Calculations on tetragonal Sr2HfSnO6 in P4/mbm with PBEsol yield a formation energy of -2.93 eV per atom.

With r2SCAN, we obtain for a sheet of Bi2Se2Te (+0.8% biaxial strain in its plane) an ionization potential of 6.15 eV.

Calculations on trigonal SrCeO3 in P3m1 (-4.5% biaxial strain in the (0001) plane, other dimensions held) with r2SCAN yield an energy relative to the unstrained cell of 70.67 meV/atom and a mean in-plane stress, positive in tension of -18.27 GPa.

Calculations on KLiTa2O6 in R32 with PBEsol yield a lattice constant a of 5.490 Å, a lattice constant c of 13.74 Å, a density of 6.999 g/cm³, a mean distance to the nearest neighbour of 2.071 Å, a shortest distance from Ta to its first shell of neighbours of 1.972 Å and a longest distance from Ta to its first shell of neighbours of 1.998 Å.